formula  space group  case  functional  remark  result
ordered Sn0.5Ge0.125Si0.375  R3m, No. 160  +1% isotropic strain within the (0001) plane  PBEsol  -  DOS near EF (about ±0.2 eV) 0.179 states/eV per atom; elastic strain energy 1.446 meV/atom; ⟨σ∥⟩ (tension positive) 0.912 GPa
SnTaSe4  -  atomically thin sheet, uniaxially strained by +1.5% along a shortest lattice vector  PBE  -  DOS near EF (about ±0.2 eV) 0.438 states/eV per atom; elastic strain energy 1.459 meV/atom; uniaxial membrane stress (negative in compression) 0.679 N/m
In  I-43d  -1% biaxial strain in the (001) plane  LDA  doubtful: the k-mesh, or the interpolation on it, may be too coarse  DOS near EF (about ±0.2 eV) 0.519 states/eV per atom
B2 ZnLa  -  -  PBE  -  DOS near EF (about ±0.2 eV) 1.053 states/eV per atom; average Fermi velocity 3.905 10⁵ m/s; Hill shear modulus 26.25 GPa; Young's modulus E in the Hill approximation 66.37 GPa; second-order elastic constant C11 69.34 GPa; second-order elastic constant C12 35.77 GPa
LaYN2  P4/mmm, No. 123  cell parameters taken from YLuN2  LDA  -  DOS near EF (about ±0.2 eV) 0.261 states/eV per atom; average Fermi velocity 4.251 10⁵ m/s
B2 TiCu  Pm-3m  -  MS2  doubtful  DOS near EF (about ±0.2 eV) 0.562 states/eV per atom; DOS spin polarization near EF -12.75 %
InMg5  P-62m, No. 189  uniaxial strain ∥ [0001]: -1.5%  PBE  doubtful  DOS near EF (about ±0.2 eV) 0.425 states/eV per atom
PtWSe2Te2  P2/m, No. 10  -  rev-vdW-DF2  doubtful: the average over energy may be far from the value at the Fermi level itself, and can even change the other way  DOS near EF (about ±0.2 eV) 0.601 states/eV per atom
CoPtPd  P3m1  -  PW91  -  DOS near EF (about ±0.2 eV) 1.038 states/eV per atom; average Fermi velocity 3.838 10⁵ m/s; DOS spin polarization near EF -66.55 %; maximum site-projected spin moment 1.987 μB
Al5CuMoW  P4/mmm, No. 123  -  PBEsol  -  DOS near EF (about ±0.2 eV) 0.125 states/eV per atom
CoFeB2  I-4m2, No. 119  -  r2SCAN  -  DOS near EF (about ±0.2 eV) 0.313 states/eV per atom; DOS spin polarization near EF -42.43 %; maximum site-projected spin moment 1.853 μB
Hg3Au  Pm-3m, No. 221  -  PBEsol  -  DOS near EF (about ±0.2 eV) 0.415 states/eV per atom
HgLi  Pm-3m, No. 221  cell parameters taken from LiMg  PBEsol  -  DOS near EF (about ±0.2 eV) 0.334 states/eV per atom; average Fermi velocity 11.11 10⁵ m/s; Hill shear modulus 12.20 GPa; Young's modulus E in the Hill approximation 30.08 GPa; second-order elastic constant C11 26.58 GPa; second-order elastic constant C12 14.89 GPa
NiCoMn  P3m1, No. 156  -  PBE  -  DOS near EF (about ±0.2 eV) 1.652 states/eV per atom; average Fermi velocity 1.966 10⁵ m/s; DOS spin polarization near EF 4.98 %; maximum site-projected spin moment 2.376 μB
Au5Sn  R32  -  LDA  -  DOS near EF (about ±0.2 eV) 0.263 states/eV per atom
Pt5TlPb  P4/mmm  -  BLYP  -  DOS near EF (about ±0.2 eV) 0.438 states/eV per atom